Computed values

When antifluorite Mg2Ge [Fm-3m] is calculated with PBEsol (remark: without LO-TO splitting), the top zone-centre optical mode is 254 cm-1.
We ran PBEsol on PdTe2 [P-3m1] (-0.8% biaxial strain in the (0001) plane) (remark: without LO-TO splitting) and found that its top zone-centre optical mode is 187 cm-1.
We ran PET-OMAD-S (machine-learned potential) on TiTaCN [P4/mmm] (remark: without LO-TO splitting) and found that its top zone-centre optical mode is 638 cm-1.
We ran MACE-MPA-0 (machine-learned potential) on HfZrN$_2$ [P4/mmm] (remark: without LO-TO splitting) and found that its top zone-centre optical mode is 455 cm-1.
When Ag$_2$CuRu [P3m1] is calculated with PET-OMat-S (machine-learned potential) (remark: without LO-TO splitting), the top zone-centre optical mode is 224 cm-1.
We ran PET-OMAD-S (machine-learned potential) on ScAlN$_2$ [R$\bar{3}$m] (remark: without LO-TO splitting) and found that its top zone-centre optical mode is 675 cm-1.
We ran PBEsol on B$_2$NP [P3m1] (remark: without LO-TO splitting) and found that its top zone-centre optical mode is 977 cm-1.
When CoCuAl$_3$ [P3m1] is calculated with PBEsol (remark: without LO-TO splitting), the top zone-centre optical mode is 384 cm-1.
We ran LDA on hcp Os (remark: without LO-TO splitting) and found that its top zone-centre optical mode is 227 cm-1.
When BaMg2 [P63/mmc] is calculated with PET-OMAD-S (machine-learned potential) (remark: without LO-TO splitting), the top zone-centre optical mode is 213 cm-1.
We ran MACE-MPA-0 (machine-learned potential) on hexagonal TaB$_2$ ([1$\bar{1}$00], [0001] shear strain component = +5.4%) (remark: without LO-TO splitting) and found that its top zone-centre optical mode is 751 cm-1.
When RhCuAl$_2$ [P4/mmm] is calculated with PET-OMat-S (machine-learned potential) (remark: without LO-TO splitting), the top zone-centre optical mode is 345 cm-1.
We ran PET-OMAD-S (machine-learned potential) on PbFBr [P4/nmm] (remark: without LO-TO splitting) and found that its top zone-centre optical mode is 254 cm-1.
We ran PBEsol on Nb2Mo3 [R-3m] (remark: without LO-TO splitting) and found that its top zone-centre optical mode is 248 cm-1.
We ran PBE on L12 Ni$_3$Ge [Pm$\bar{3}$m] (under 12 GPa) (remark: without LO-TO splitting) and found that its top zone-centre optical mode is 317 cm-1.
We ran PBEsol on VZr2CN2 [P3m1] (remark: without LO-TO splitting) and found that its top zone-centre optical mode is 616 cm-1.
When Sr2Ge [Pnma] is calculated with PET-OMAD-S (machine-learned potential) (remark: without LO-TO splitting), the top zone-centre optical mode is 159 cm-1.
We ran PBEsol on theta-TaN [P-6m2] (remark: without LO-TO splitting) and found that its top zone-centre optical mode is 557 cm-1.
When TaW$_3$ [Pm$\bar{3}$m] is calculated with PBEsol (remark: without LO-TO splitting), the top zone-centre optical mode is 197 cm-1.
We ran PBEsol on Ti$_2$AlCu [P4mm] (remark: without LO-TO splitting) and found that its top zone-centre optical mode is 296 cm-1.
When MoAg [Pmma] is calculated with PBE (remark: without LO-TO splitting), the top zone-centre optical mode is 195 cm-1.
When TaRhCo$_2$ [P4/mmm] is calculated with r2SCAN (remark: without LO-TO splitting), the top zone-centre optical mode is 265 cm-1.
We ran PBEsol on GaAlN$_2$ [R3m] (remark: without LO-TO splitting) and found that its top zone-centre optical mode is 707 cm-1.
We ran PBEsol on KInSe$_2$ [I4/mcm] (remark: without LO-TO splitting) and found that its top zone-centre optical mode is 229 cm-1.
We ran PBEsol on NiCuAl [Imm2] (remark: without LO-TO splitting) and found that its top zone-centre optical mode is 313 cm-1.
When TiCuAl [I4mm] is calculated with EAM (force field) (remark: doubtful: it relaxed to a cell whose proportions differ from the given one's by over 8%; without LO-TO splitting), the top zone-centre optical mode is 261 cm-1.
When HfNiSi [F$\bar{4}$3m] (under 8 GPa) is calculated with PET-OMat-S (machine-learned potential) (remark: without LO-TO splitting), the top zone-centre optical mode is 330 cm-1.
We ran PET-MAD-S 1.6 (machine-learned potential) on Ni$_3$Sn$_2$P$_2$ [R$\bar{3}$m] (remark: without LO-TO splitting) and found that its top zone-centre optical mode is 404 cm-1.
We ran r2SCAN on TiMoC [I$\bar{4}$m2] (remark: without LO-TO splitting) and found that its top zone-centre optical mode is 755 cm-1.
We ran PBEsol on NaSbF6 [Fm-3m] (remark: without LO-TO splitting) and found that its top zone-centre optical mode is 649 cm-1.
When AuAgIn [F-43m] is calculated with PBE (remark: without LO-TO splitting), the top zone-centre optical mode is 136 cm-1.
When AuCu3-type ScIn$_3$ is calculated with PBEsol (remark: without LO-TO splitting), the top zone-centre optical mode is 191 cm-1.